Calculated properties

Fd-3m diamond doped to a level of 2.8×10²¹/cm³ by replacing 1.56% of its C with In (neutral dopants in a periodic supercell, undoped r2SCAN lattice parameters, without SOC) was studied in LAK on r2SCAN geometries (remark: not checked against measurements; the valence band edge is ill-defined), where its computed mean energy of the lowest majority-channel dopant-induced gap band relative to the valence-band maximum equals 0.26 eV, its computed bottom of the lowest majority-spin impurity band in the gap, above the valence band edge equals -0.01 eV, its computed maximum energy of the lowest majority-spin defect band in the gap above the valence band edge equals 1.08 eV, its occupancy of the lowest majority-spin impurity band in the band gap equals 100 %, its In site-projected fraction of the lowest majority-channel impurity band in the gap equals 27 % and its fraction on the neighbours of In of the lowest majority-spin impurity band in the gap equals 38 %. gaseous Si(O)MeCl (name: chloro(methyl)oxosilicon) was studied in G0W0@ωB97X-D3(BJ)//ωB97X-D3(BJ), where its binding energy of the occupied level numbered 7 from the HOMO, degenerate sets counted once equals 15.7 eV and its binding energy of the occupied level numbered 8 from the HOMO, degenerate sets counted once equals 16.9 eV. Ca on Hf's site next to Nb on Hf's site in monoclinic HfO2 [P21/c] (charge 0, spin 1/2, about C1 symmetry, nucleus: O with 2 Hf at 2.09 to 2.21 Å and 1 Ca at 2.27 Å, with the most spin) was studied in HSE06 (remark: this charge is never the stable one), where its ¹⁷O A-tensor eigenvalue of smallest magnitude equals 80.5 MHz, its ¹⁷O HFC principal value Aii (second largest in magnitude) equals 81.6 MHz, its oxygen-17 hyperfine interaction tensor eigenvalue farthest from zero equals -291 MHz and its core-polarization contribution to the ¹⁷O isotropic hyperfine coupling constant equals 105 MHz. Within r2SCAN+rVV10, the etch step (*O)Si(OH)3 + H2O(g) + H2O(g) → *OH + H2O(g) + Si(OH)4(g) (H2O breaking the last Si-O back bond, with a second H2O as the proton's relay; once the site has reacted with 2 H2O) on non-crystalline SiO2 with free OH at an areal density of 1.4 nm⁻² (Si site with initial Si-O bond lengths of 1.62, 1.62, 1.63 and 1.64 Å, cleavage of the 1.64 Å bond, 1.45 nm² surface cell) (remark: one patch of a glass that a learned potential made; one site of one small amorphous model; the surface is metastable, as it has a lower form) is found to have a ZPE correction to the activation energy from the adsorbed state of -0.06 eV, a ZPE correction to ETS (referenced to the separated reactants) of 0.18 eV, a zero-point energy correction to the co-adsorption energy of the two reactant molecules of 0.25 eV and a ΔZPE of reaction (isolated reactants to isolated products) of 0.01 eV. the reaction TiCpCl3* + Si* → TiCpCl2* + SiCl* on Si/Ti-terminated Ti5Si3(0001) was studied in harmonic transition-state theory on RPBE//rev-vdW-DF2 (remark: the program warned about an electronic state; an adsorbate's ring lies on the surface, and has nearly left its metal), where its log10 of the reverse rate coefficient in s⁻¹ per surface site at 300 °C, for unit coverages of the reacting species equals -8.2. the solution-phase reaction S(O)2(OH)(OOH) + GeH(OH)2(GeH3) → H2SO4 + GeH(OH)2(OGeH3) (solvent: water) (1 molar in pure water, molecules treated as undissociated, explicit solvent omitted) was studied in r2SCAN-D4/SMD//B3LYP-D4 (remark: checked against only a few measurements), where its change in Gibbs energy on reaction at 25 °C equals -382.0 kJ mol⁻¹. Within binary-encounter-Bethe (BEB) theory on Hartree-Fock orbitals with an ωB97M-V threshold, gaseous NO3 (name: the neutral radical of the nitrato ligand) (remark: not checked against measurements; its ionization threshold is unsure) is found to have an electron-impact ionization rate constant (Maxwellian EEDF, Te = 2 eV) of 1.8e-17 m³/s. Within rev-vdW-DF2, HfCp2Cl2 adsorbed on Hf/N-terminated HfN(100) is found to have a ZPE change on adsorption of -0.04 eV, a net atoms-in-molecules (AIM) charge of the adsorbate of -0.77 e, a ΔΦ_ads at an area of 1.54 nm² per adsorbate of -0.09 eV and a highest adsorbate normal-mode frequency (harmonic approximation) of 3171 cm⁻¹. Within PBEsol ΔSCF on r2SCAN+rVV10 geometries, a C atom (in C4H10AlO; bonded to 3 H and C; one of 2 alike) of the adsorbed product of the step O-H* + AlMe2(OiPr) → O-AlMe(OiPr)* + CH4 on Ge(100)-(2×1), with one OH and one H on each dimer, and every OH on the same side of the row (coverage 0.78 per nm²) (remark: not checked against measurements; the product may have lower forms) is found to have a carbon 1s core-electron binding energy shift (ΔCEBE) relative to C bonded to 3 H and one C in gaseous (CH3)2AlOCH(CH3)2 of -1.17 eV. An O atom (bonded to 3 Ga; 2.86 Å from the defect) at interstitial H (charge -1; as H on metal; nearest metals Zn at 1.6 Å, Ga at 1.7 Å, Ga at 3.0 Å, Ga at 3.1 Å and Ga at 3.6 Å) in non-crystalline Ga-Zn oxide of metal composition Ga:Zn = 5:1 was studied in r²SCAN (remark: not checked against measurements; a learned potential made the glass; usually not the lowest form at this charge; without the cell's charged background, about 0.2 eV higher per unit of positive charge; with the core hole its sign may differ), where its initial-state O 1s core-level binding energy shift relative to the O average in the defect-free film equals 0.70 eV and its O 1s binding energy shift in the initial-state approximation, relative to the same atom without the defect equals 0.02 eV. Within r²SCAN, polar ZrO2 (Pca2_1, No. 29) with 12.5% Al occupancy of the cation positions, the dopants grouped on adjoining sites and 3.12% of the O positions left empty to compensate (unclamped Zr28Al4O62 supercell, homogeneous polarization inversion that interconverts the polar and nonpolar layers) (remark: not checked against measurements) is found to have a ΔEsw (switching barrier) of 28.4 meV per formula unit, an E_reversed − E_initial (dopants fixed in place) of 25.3 meV per formula unit and a half the switched polarization along c of 39.3 μC/cm². An ordered monolayer of the phosphonic acid C4H11O3P (R-PO(OH)2 → RPO3H* + ½ H2, R = butyl) on bare (100)-oriented ZrN surface (grafting density 3.82 molecules/nm², 2 per simulation cell) was studied in optB88-vdW on rev-vdW-DF2 geometries (remark: not checked against measurements), where its grafting energy per molecule from the vapour onto the ungrafted surface (favourable when negative) equals -4.47 eV. Within r2SCAN with half a core hole, an O atom (neighbours Zn at 1.88 Å (which has 3 O), Zn at 1.99 Å (4 O), Zn at 2.14 Å (4 O), In at 2.20 Å (6 O); 3.05 Å from the defect) at an O vacancy (charge +2; the missing O was bonded to 4 Zn; nearest metals Zn at 2.0 Å, Zn at 2.1 Å, Zn at 2.3 Å, Zn at 2.5 Å and Zn at 3.5 Å) in amorphous In-Zn oxide (In:Zn = 1:2) (1 eV broadening, energy scale calibrated to ZnO's measured peak) (remark: such values missed their lab check; a learned potential made the glass; includes a lasting rearrangement of the glass) is found to have an E_onset (O K-edge, σ = 0.25 Mb) of 531.19 eV, an O K-edge XAS centroid (528–548 eV) of 538.53 eV, an energy of the 1st of 3 peaks in the oxygen K-edge X-ray absorption spectrum of 534.8 eV, an O K-edge XAS peak position (peak 2 of 3) of 538.9 eV and a position of the 3rd of 3 oxygen K-edge X-ray absorption peaks of 546.8 eV. the ligand-exchange equilibrium [Zr(C2H3O2)(OH)(H2O)5]²⁺ + C2H4O2 ⇌ [Zr(C2H3O2)2(H2O)4]²⁺ + 2 H2O in water (ligand, in any protonation state: acetate) was studied in ωB97M-V/SMD//B3LYP-D4 with 12 explicit outer waters plus a DLPNO-CCSD(T) correction found without them (remark: not checked against measurements, and ωB97M-V/SMD's mean absolute error on binding constants is 2.5 log units), where its logarithmic equilibrium constant log K at 25 °C equals 2.4. the reaction Ir(EtCp)(chd)* → Ir(cyclo[CH2CHCHCHCHCH])(EtCp)* + H* on Ir(111) precovered with 5.6 NH per nm² (1.61 nm² cell, chd: 1,3-cyclohexadiene) was studied in r2SCAN+rVV10//rev-vdW-DF2 (remark: the same calculation in rev-vdW-DF2 missed its lab check on clean surfaces' barriers; the layer rearranges into a lower form than its reference; counts from the reactant's rearranged layer; the search may have missed a lower arrangement of the layer), where its energy barrier for the surface reaction from the adsorbed initial state equals 1.08 eV. gaseous SiF2I2 (name: difluorodiiodosilane) was studied in binary-encounter-Bethe (BEB) theory on G0W0 levels//ωB97X-D3(BJ) (remark: not checked against measurements), where its electron-impact ionization rate constant (Maxwellian EEDF, Te = 2 eV) equals 4.6e-16 m³/s, its electron-impact ionization rate constant (Maxwellian EEDF, Te = 3 eV) equals 3.7e-15 m³/s, its electron-impact ionization rate constant (Maxwellian EEDF, Te = 5 eV) equals 2.3e-14 m³/s and its electron-impact ionization rate constant (Maxwellian EEDF, Te = 10 eV) equals 1.1e-13 m³/s. An O atom (bonded to 2 In and 1 Ga at 1.84 to 2.14 Å) in amorphous In-Ga oxide (In:Ga = 2:1) (defect-free, quenched sample 7) was studied in LAK on r2SCAN geometries (remark: such values missed their lab check; a learned potential made the glass), where its ¹⁷O quadrupole coupling constant (C_Q) equals 5.20 MHz. the reaction Si3H8* → SiH3SiHSiH3* + H* on Si-terminated tetragonal WSi2(112) precovered with 4.0 N(CH3)2 per nm² (1.24 nm² cell) was studied in RPBE//rev-vdW-DF2 (remark: it binds differently on the clean surface), where its change in apparent activation energy relative to the clean surface, both measured from the gas phase equals 1.87 eV. Within r²SCAN, rs-AlN with 4.17 cation% Ga and 4.17 cation% Y (fully relaxed Al44Ga2Y2N48 supercell, one special quasi-random structure) (remark: not checked against measurements) is found to have a lattice parameter a of 4.097 Å. Within rev-vdW-DF2, outward hopping of atomic P at the Ru(10-11) facet (phosphorus at 1.5 atoms/nm², subsurface-to-surface, from the lowest-energy site 2.15–4.3 Å deep to the lowest-energy surface site) (remark: not checked against measurements; metastable, as a structure with a displaced host atom lies over 1 eV lower; the saddle leads to a state with a displaced host atom; not the effective barrier, as the route passes a lower minimum that would trap the atom) is found to have an ETS − EIS without zero-point energy of 0.10 eV. interstitial Rh in amorphous GeSe2 (total charge +1, EF halfway between the band edges, sample mean over cells with the metal at each cell's lowest-energy site) was studied in PBEsol on r2SCAN geometries (remark: not checked against measurements; a learned potential made the glass; the guest binds to a flaw of the glass in some cells), where its insertion energy relative to bulk Rh equals -0.85 eV and its solution energy relative to an isolated Rh atom equals -7.52 eV. the second intermediate in the aqueous cleavage of the Ge-Ge bond of Ge(OH)2F-GeH3 (a cluster model of germanium) by HF2⁻ (3 further explicit waters, etchant at 1 mol/L, associative path; at this point: adduct) was studied in ωB97M-V/SMD//B3LYP-D4, where its Wiberg bond index (WBI) for the Ge-Ge bond to the departing group equals 0.89, its net atomic charge of the germanium centre from intrinsic atomic orbitals equals 1.43 e and its IAO-derived partial atomic charge on the Ge being displaced equals 0.23 e. a Zr adatom on Nb(110) was studied in PBEsol (remark: the same calculation in r2SCAN+rVV10 missed its lab check on metal adatoms), where its ΔE_ads from the free atom (negative = exothermic) equals -6.021 eV. the cleavage of the Si–Si bond in the Si cluster model Si(OH)3-SiH(SiH3)2 by HF in water (3 extra explicit H2O, [etchant] = 1 M, associative pathway) was studied in LC-ωPBE-D3(BJ)/SMD//B3LYP-D4 (remark: this method missed its lab check), where its reactant-complex free energy at 25 °C, referenced to the free reactants equals 20.7 kJ mol⁻¹, its G(TS1) − G(separated reactants) for Si–F formation at 25 °C equals 53.2 kJ mol⁻¹, its ΔG of the first intermediate (adduct) vs. separated reactants at 25 °C equals 40.2 kJ mol⁻¹, its ΔG_TS2 (Si-Si breaking, T = 25 °C, relative to the free reactants) equals 80.3 kJ mol⁻¹, its G_rel of intermediate 2 after bond scission and attachment of a new group to the center (25 °C, reference: separated reactants) equals 56.6 kJ mol⁻¹ and its Gibbs energy ΔG of the post-reactive complex relative to the reactants at infinite separation (25 °C) equals -91.4 kJ mol⁻¹. A Zn atom (bonded to 4 O; 2.69 Å from the defect) at interstitial H (charge -1; as a hydroxyl; nearest metals Zn at 2.4 Å, Zn at 2.5 Å, Ga at 2.6 Å, Ga at 2.7 Å and Zn at 2.7 Å) in non-crystalline Ga-Zn oxide of metal composition Ga:Zn = 1:1 was studied in LAK on r2SCAN geometries (remark: such values missed their lab check; a learned potential made the glass; metals trap two of the electrons; includes a lasting rearrangement of the glass; the sign means little, as η is near 1), where its ⁶⁷Zn quadrupolar coupling constant C_Q equals 20.4 MHz. Within r²SCAN, the B interstitial at the CoSi2(111)/3C-SiC(111) coincidence interface with both sides Si-terminated (area per solute 1.10 nm², supercell with 9:13 surface cells, rotation angle 13.9°, in-plane strains in SiC of 1.5% and 1.5%) (remark: not checked against measurements; an idealized interface, with no sites tried inside the SiC; it's nearly two separate defects in one place; on the faces it's nearly two separate defects) is found to have a free-surface segregation energy from its most stable form, which pushes one Co off its site into an interstice, in bulk CoSi2 (negative if bound) (solute on the CoSi2 fracture surface) of -0.97 eV. The (Ge_La–Ge_La) defect complex in hexagonal lanthanum sesquioxide [P-3m1] (charge -1, spin 1/2, about C1 symmetry, nucleus: La with 7 O at 2.33 to 2.88 Å, 3.81 Å from the atom with the most spin) was studied in HSE06 (remark: this charge is never the stable one; the isotropic part lacks core polarization), where its lanthanum-139 principal hyperfine constant closest to zero equals 42.2 MHz, its ¹³⁹La A-tensor principal component (intermediate in magnitude) equals 42.5 MHz and its largest-magnitude principal value of the ¹³⁹La hyperfine tensor equals 51.3 MHz. Within r2SCAN+rVV10, polar o-phase (Pca21) ZrO2(001) with CoAl(110) top and bottom contacts shorted together (8 cation planes thick, CsCl-type CoAl strained to fit the film, abrupt single-domain model, polarization counted from cubic fluorite, polarized from bottom to top, with one O moved from the film's outermost layer into the electrode at the top interface, one per 80 Å², neutral cell) (remark: not checked against measurements; the electrode is strained by up to 6.5%) is found to have an electrons transferred from defect to bottom-electrode atoms (Bader) of 0.07, a Bader electron transfer from the defect to the top electrode atoms of -0.77, a moved-O Bader charge of -1.65 e and a depth of the moved O inside the electrode, from its first metal plane of 0.88 Å. Within LAK on r2SCAN geometries, a Zn atom (bonded to 4 O at 1.90 to 2.02 Å) in a-InGaZnO (In:Ga:Zn = 2:1:2) (quenched sample no. 5, free of defects) (remark: such values missed their lab check; a learned potential made the glass) is found to have a ⁶⁷Zn quadrupolar coupling constant C_Q of 16.4 MHz. Within r²SCAN, the (H_i–Si_Ge) defect complex in argutite (germanium(IV) oxide) (charge +1, Cs symmetry, local vibrational mode: the 3rd highest of 4, a bend or wag of H across its bond to O) is found to have a fractional contribution of the defect's hydrogen atom to the kinetic energy of the mode of 0.85, a squared amplitude of the normalised mass-weighted eigenvector on one O atom at a distance of 0.99 Å from the defect H of 0.08 and an inclination to the c axis of the motion of the hydrogen atom in the defect of 0 °. Ge on Si's site next to Te on Si's site in diamond cubic Si [Fd-3m] (charge +1, spin 1/2, about C3v symmetry, nucleus: Te with 3 Si at 2.63 to 2.64 Å and 1 Ge at 2.73 Å, part of the defect, 2.73 Å from the atom with the most spin) was studied in PBEsol on HSE06 geometries (remark: probably depends on the cell's size; sensitive to the k-mesh; the isotropic part lacks core polarization; in a test radical the isotropic part was over 25% off the all-electron value), where its isotropic ¹²⁵Te hyperfine coupling a equals -2780 MHz and its anisotropic ¹²⁵Te hyperfine constant b (A∥ = a + 2b) equals 0.54 MHz. a Si monovacancy near the interface between Si4O5N2 and Si(001) (2.1 Å into the Si from interface 1, Si coordination 4) was studied in HSE06 (remark: one site in one model; a nearby site is lower; a lower state of another sort isn't counted; a broken-symmetry spin state; this method missed its lab check), where its vertical transition level relative to the Si valence band maximum, q = 0 → -1 equals 1.11 eV, its Franck-Condon relaxation energy in charge state -1 after the vertical transition from 0 equals 0.31 eV, its vertical transition level relative to the Si valence band maximum, q = -1 → 0 equals 0.52 eV, its Franck-Condon relaxation energy in charge state 0 after the vertical transition from -1 equals 0.28 eV and its offset ΔQ of the potential energy minima in the configuration coordinate diagram, 0/-1 equals 2.4 amu^½ Å.